First-principles data

| Compound | Space group | Theory | Calculated bandgap energy [eV] | experimental value |
|---|---|---|---|---|
| cubic SnO2 | No. 205 | DFT (r2SCAN) | 1.59 | SnO2 (P42/mnm): band gap = 3.6 eV (n-type) |